Relaxed structures from a DFT study of a Ge dangling bond (backed by three Ge) near the interface of SiO2 on Ge(001)

They can include metastable forms and reference structures, such as a clean host or a free molecule. Learned potentials proposed many of the starting structures, and made any amorphous part.

A reaction's end (Ge96H5O72Si30, net moment 1 μB), relaxed in HSE06:
203
Lattice="11.3532 0 0 0 11.3532 0 -0.0758 -0.4005 28.642" pbc="T T T"
O 11.312 5.714 0.394
O 5.633 11.225 0.394
Ge 9.836 10.113 0.644
Ge 6.933 6.863 0.808
Ge 3.671 3.72 0.91
Ge 10.273 4.379 0.895
Ge 6.683 1.124 1.07
Ge 2.019 1.857 1.11
Ge 1.135 6.794 1.148
Ge 4.514 10.04 1.059
Ge 8.431 5.464 2.167
Ge 11.174 8.579 2.161
Ge 0.056 2.73 2.292
Ge 5.658 8.332 2.327
Ge 8.441 11.276 2.272
Ge 5.442 2.752 2.362
Ge 2.728 5.462 2.399
Ge 2.849 11.282 2.365
Ge 9.816 7.024 3.584
Ge 9.895 1.329 3.662
Ge 7.023 4.107 3.665
Ge 4.185 6.937 3.71
Ge 1.327 9.839 3.653
Ge 7.103 9.774 3.721
Ge 4.216 1.268 3.873
Ge 1.335 4.11 3.862
Ge 8.456 2.716 5.097
Ge 5.634 5.538 5.113
Ge 11.226 5.616 5.098
Ge 2.741 8.391 5.08
Ge 8.479 8.359 5.14
Ge 11.293 11.249 5.104
Ge 2.775 2.692 5.233
Ge 5.668 11.174 5.172
Ge 9.839 4.17 6.526
Ge 1.333 6.985 6.536
Ge 7.029 6.961 6.544
Ge 4.171 9.78 6.535
Ge 9.893 9.805 6.536
Ge 1.329 1.281 6.586
Ge 7.069 1.283 6.553
Ge 4.221 4.136 6.571
Ge 11.268 2.744 7.94
Ge 2.768 5.556 7.949
Ge 5.594 8.366 7.943
Ge 5.632 2.699 7.974
Ge 8.432 5.553 7.976
Ge 11.293 8.399 7.982
Ge 2.761 11.206 7.966
Ge 8.47 11.213 7.961
Ge 4.191 1.27 9.376
Ge 9.874 1.311 9.353
Ge 1.355 4.128 9.377
Ge 7.037 4.126 9.401
Ge 4.189 6.962 9.376
Ge 9.859 6.968 9.398
Ge 1.349 9.816 9.41
Ge 7.011 9.793 9.354
Ge 11.275 -0.079 10.791
Ge 2.768 2.684 10.794
Ge 8.458 2.688 10.789
Ge 5.599 5.539 10.799
Ge 11.294 5.542 10.802
Ge 2.789 8.391 10.785
Ge 8.416 8.398 10.796
Ge 5.601 11.196 10.792
Ge 7.038 1.253 12.19
Ge 4.202 4.09 12.204
Ge 9.889 4.079 12.208
Ge 1.375 6.987 12.185
Ge 6.995 6.978 12.227
Ge 4.18 9.796 12.243
Ge 9.812 9.881 12.178
Ge 1.347 1.291 12.257
Ge 11.287 8.491 13.494
Ge 5.638 2.645 13.603
Ge 2.791 5.529 13.58
Ge 8.44 5.509 13.551
Ge 2.736 -0.167 13.675
Ge 8.397 -0.121 13.698
Ge 11.284 2.687 13.708
Ge 5.563 8.377 13.693
Ge 9.913 6.986 14.803
Ge 4.172 1.268 15.041
Ge 7.07 4.07 14.99
Ge 1.33 4.214 15.059
Ge 4.127 6.946 15.094
Ge 1.325 9.754 15.108
Ge 6.961 9.789 15.141
Ge 9.842 1.267 15.155
Ge 0.366 6.176 16.201
Ge 3.033 3.006 16.301
Ge 5.473 5.304 16.329
Ge 2.223 7.847 16.342
Ge 8.682 8.457 16.259
Ge 8.786 3.065 16.413
Ge 5.526 -0.108 16.538
Ge 10.997 10.904 16.508
H 9.87 4.134 16.559
O 9.922 9.553 16.828
O 4.218 4.189 16.875
O 6.62 1.001 17.37
O 8.249 7.633 17.748
O 2.43 2.345 17.839
O 6.427 5.693 17.782
O 10.866 6.042 17.762
H 2.518 8.176 17.803
O 4.595 10.445 17.84
O 8.364 2.723 18.105
O 5.698 8.108 18.133
O 11.281 -0.021 18.211
Si 6.919 7.083 18.452
Si 7.046 1.943 18.612
O 1.274 4.519 18.754
Si 5.166 9.397 18.941
O 5.884 2.975 19.008
Si 2.224 3.28 19.134
Si 0.15 5.591 19.172
O 8.954 10.571 19.357
Si 10.555 10.74 19.536
O 3.579 3.935 19.68
O 6.404 10.014 19.747
O 0.814 6.882 19.89
O 11.08 9.264 19.915
O 7.305 1.105 19.96
O 4.059 8.895 19.986
O 10.405 4.908 20.119
O 7.253 7.017 20.054
Si 5.083 3.733 20.158
Si 7.638 10.908 20.216
O 1.617 2.416 20.357
O 5.618 5.197 20.488
O 10.848 0.392 20.766
Si 0.509 8.19 20.788
O 9.554 2.642 21.226
Si 6.892 5.883 21.162
Si 9.586 4.254 21.335
O 8.088 4.817 21.29
O 1.872 8.88 21.324
Si 3.409 8.401 21.37
O 3.383 6.778 21.499
O 5.115 2.962 21.583
O 7.861 10.654 21.788
Si 10.445 1.461 21.895
Si 1.623 2.908 21.901
O 1.691 4.551 21.852
O 11.079 7.68 22.118
Si 2.681 5.694 22.488
O 0.366 2.177 22.577
O 4.197 9.083 22.608
O 10.313 4.617 22.739
O 6.496 6.392 22.658
O 2.882 2.428 22.774
Si 4.251 3.269 22.916
O 9.671 0.682 23.084
Si 8.187 0.07 23.167
O 3.88 4.831 23.165
O 7.18 1.311 23.406
O 1.778 6.576 23.499
O 4.869 0.146 23.566
Si 0.379 7.404 23.579
Si 4.359 10.011 23.922
Si 5.803 1.275 24.235
O 5.085 2.717 24.165
Si 9.92 5.159 24.202
O 8.336 5.368 24.159
Si 7.064 6.33 24.183
O 0.637 8.842 24.254
O 7.971 10.375 24.37
O 10.698 6.547 24.465
O 7.53 7.815 24.565
O 2.916 10.196 24.606
O 5.496 9.401 24.908
Si 7.096 9.254 25.133
Si 1.644 9.509 25.308
O 10.218 4.138 25.422
O 6.133 5.732 25.392
O 6.085 1.018 25.814
O 8.295 2.444 26.079
O 0.817 10.593 26.19
O 2.226 8.338 26.256
H 3.934 3.146 26.648
Si 9.202 3.687 26.6
H 9.633 7.918 26.64
O 7.511 9.306 26.703
Si 6.878 2.058 26.772
O 5.989 3.443 26.83
Si 6.531 4.986 26.795
O 8.155 4.901 26.945
H 2.634 2.344 26.953
O 3.065 3.202 27.063
Si 8.646 8.514 27.564
Si 2.448 8.362 27.848
Si 0.813 10.867 27.791
O 9.942 3.243 27.952
O 1.667 0.863 28.061
O 5.933 5.737 28.102
O 7.186 1.487 28.227
O 3.95 8.795 28.221
O 2.049 6.93 28.428
O 10.745 -0.331 28.53
O 1.478 9.531 28.469
O 8.026 7.428 28.562

A reaction's end (Ge96H5O72Si30, net moment 1 μB), relaxed in HSE06:
203
Lattice="11.3532 0 0 0 11.3532 0 -0.0758 -0.4005 28.642" pbc="T T T"
O 8.095 8.004 0.121
Ge 1.669 2.477 0.443
O 11.254 5.704 0.447
O 5.591 11.194 0.369
Ge 9.882 10.131 0.648
Ge 6.896 6.926 0.826
Ge 6.653 1.088 1.03
Ge 3.627 3.793 1.036
Ge 10.19 4.39 0.957
Ge 4.421 10.058 1.04
Ge 1.109 6.762 1.177
Ge 8.357 5.493 2.194
Ge 11.158 8.561 2.174
Ge 8.412 11.255 2.247
Ge 0.036 2.702 2.283
Ge 5.412 2.711 2.328
Ge 5.572 8.349 2.344
Ge 2.726 11.262 2.361
Ge 2.677 5.485 2.497
Ge 9.866 1.298 3.646
Ge 9.779 7.024 3.597
Ge 6.964 4.097 3.657
Ge 1.303 9.785 3.694
Ge 7.054 9.774 3.708
Ge 4.117 1.276 3.823
Ge 4.15 6.95 3.765
Ge 1.276 4.087 3.884
Ge 8.425 2.708 5.078
Ge 5.596 5.523 5.132
Ge 11.179 5.602 5.112
Ge 2.709 8.369 5.145
Ge 8.434 8.364 5.141
Ge 5.609 11.191 5.136
Ge 11.259 11.221 5.106
Ge 2.727 2.685 5.248
Ge 7.027 1.281 6.535
Ge 9.794 4.161 6.528
Ge 6.998 6.955 6.547
Ge 4.142 9.794 6.539
Ge 9.85 9.797 6.543
Ge 1.289 1.262 6.589
Ge 4.18 4.124 6.584
Ge 1.288 6.957 6.566
Ge 11.231 2.735 7.938
Ge 5.566 8.369 7.94
Ge 5.604 2.694 7.974
Ge 2.733 5.539 7.97
Ge 8.4 5.548 7.982
Ge 11.253 8.391 7.991
Ge 2.729 11.205 7.975
Ge 8.429 11.211 7.956
Ge 4.164 1.266 9.379
Ge 9.838 1.306 9.35
Ge 1.321 4.111 9.386
Ge 7.006 4.122 9.403
Ge 4.162 6.961 9.373
Ge 9.828 6.96 9.405
Ge 1.318 9.808 9.412
Ge 6.983 9.788 9.356
Ge 11.248 -0.081 10.789
Ge 2.744 2.677 10.799
Ge 8.432 2.687 10.789
Ge 5.574 5.54 10.798
Ge 11.268 5.536 10.805
Ge 2.764 8.388 10.784
Ge 8.391 8.396 10.799
Ge 5.576 11.192 10.792
Ge 7.017 1.25 12.186
Ge 4.18 4.088 12.202
Ge 9.867 4.075 12.209
Ge 1.357 6.98 12.181
Ge 6.973 6.976 12.227
Ge 4.157 9.793 12.241
Ge 9.791 9.877 12.176
Ge 1.326 1.284 12.258
Ge 11.275 8.488 13.486
Ge 5.621 2.645 13.598
Ge 2.773 5.527 13.579
Ge 8.423 5.509 13.55
Ge 2.72 -0.169 13.675
Ge 8.38 -0.12 13.694
Ge 11.268 2.687 13.704
Ge 5.544 8.377 13.689
Ge 9.905 6.984 14.795
Ge 4.161 1.266 15.039
Ge 7.056 4.067 14.985
Ge 9.829 1.268 15.149
Ge 1.315 4.211 15.059
Ge 4.112 6.945 15.088
Ge 1.31 9.752 15.101
Ge 6.945 9.789 15.131
Ge 0.359 6.178 16.198
Ge 8.674 8.461 16.238
Ge 3.021 3.003 16.296
Ge 5.46 5.303 16.319
Ge 2.213 7.849 16.337
Ge 8.779 3.068 16.405
Ge 5.526 -0.104 16.535
H 9.861 4.142 16.543
Ge 10.986 10.906 16.499
O 9.9 9.565 16.822
O 4.206 4.189 16.865
O 6.634 0.997 17.36
O 8.249 7.618 17.715
O 2.435 2.346 17.84
O 6.414 5.692 17.77
O 10.878 6.055 17.768
H 2.509 8.181 17.797
O 4.605 10.453 17.845
O 8.372 2.724 18.099
O 5.706 8.114 18.12
O 11.287 -0.02 18.198
Si 6.921 7.08 18.43
Si 7.058 1.937 18.606
O 1.298 4.531 18.743
Si 5.183 9.4 18.938
O 5.891 2.964 18.999
Si 2.241 3.29 19.131
Si 0.177 5.603 19.171
O 8.978 10.564 19.367
Si 10.578 10.741 19.532
O 3.598 3.945 19.671
O 6.428 10.009 19.738
O 0.843 6.889 19.894
O 11.118 9.27 19.906
O 7.324 1.1 19.953
O 7.275 7.014 20.026
O 4.08 8.9 19.986
O 10.437 4.915 20.119
Si 5.1 3.732 20.151
Si 7.658 10.903 20.217
O 1.636 2.429 20.356
O 5.649 5.192 20.477
O 10.879 0.395 20.758
Si 0.54 8.2 20.791
Si 6.925 5.884 21.137
O 9.583 2.644 21.211
Si 9.619 4.255 21.33
O 8.122 4.822 21.276
O 1.901 8.888 21.332
Si 3.439 8.409 21.375
O 3.412 6.785 21.498
O 5.13 2.964 21.576
O 1.718 4.56 21.85
O 7.873 10.65 21.79
Si 10.473 1.466 21.886
Si 1.647 2.916 21.902
O 11.104 7.699 22.121
Si 2.708 5.701 22.485
O 0.391 2.18 22.573
O 6.54 6.413 22.627
O 4.232 9.091 22.608
O 10.354 4.607 22.734
O 2.905 2.437 22.776
Si 4.276 3.276 22.915
O 9.69 0.693 23.071
Si 8.21 0.073 23.165
O 3.908 4.839 23.16
O 7.19 1.299 23.406
O 1.804 6.585 23.493
O 4.872 0.142 23.608
Si 0.405 7.413 23.58
Si 4.404 9.989 23.943
O 8.373 5.349 24.127
Si 7.122 6.34 24.142
Si 5.816 1.282 24.244
O 5.12 2.729 24.155
Si 9.959 5.152 24.195
O 0.665 8.842 24.274
O 8.03 10.383 24.378
O 10.724 6.547 24.458
O 7.623 7.815 24.527
O 2.978 10.112 24.669
O 5.571 9.375 24.892
Si 7.168 9.238 25.119
O 6.174 5.761 25.342
O 10.267 4.146 25.43
Si 1.692 9.441 25.354
O 6.116 1.052 25.822
O 8.328 2.479 26.076
O 2.224 8.211 26.262
O 0.907 10.52 26.278
Si 9.229 3.726 26.602
H 9.605 7.758 26.734
O 7.572 9.273 26.692
Si 6.916 2.088 26.767
Si 6.599 5.061 26.755
O 6.081 3.507 26.851
O 8.22 4.985 26.894
H 4.519 3.68 27.582
Si 8.676 8.504 27.607
H 0.992 2.899 27.943
Si 2.438 8.204 27.856
Si 0.917 10.722 27.892
O 9.869 3.272 27.998
O 6.024 5.878 28.021
O 3.772 4.062 28.064
O 7.184 1.488 28.22
O 3.909 8.744 28.228
O 1.972 0.519 28.291
O 2.081 6.77 28.452
O 1.389 9.286 28.505
O 10.853 -0.32 28.596
